* ZrMoSi in #189: AM05 (remark: doubtful: it includes the strain energy of another functional's geometry) relative total energy (Pnma phase taken as zero) 83.19 meV/atom
* half-Heusler TiPdGe: HSE06 (remark: doubtful: it includes the strain energy of another functional's geometry) relative total energy (Pnma phase taken as zero) 81.24 meV/atom
* SnBr2 in #164: r2SCAN+rVV10 relative total energy (Pnma phase taken as zero) 50.29 meV/atom
* LuFeSi in #189: r²SCAN (remark: doubtful: the cells may be in different spin or electronic states, so their differences needn't come from the stated change) relative total energy (Pnma phase taken as zero) -88.11 meV/atom
* HfSi in #194: rSCAN (remark: doubtful: it includes the strain energy of another functional's geometry) relative total energy (Pnma phase taken as zero) 641.8 meV/atom
* WN in #186: HSE06 (remark: doubtful: it includes the strain energy of another functional's geometry) relative total energy (Pnma phase taken as zero) 213.7 meV/atom
* HgO in #186: rev-vdW-DF2 (remark: doubtful) relative total energy (Pnma phase taken as zero) 122.5 meV/atom
* B2 IrGa: HSE06 (remark: doubtful: it includes the strain energy of another functional's geometry) relative total energy (Pnma phase taken as zero) -159.6 meV/atom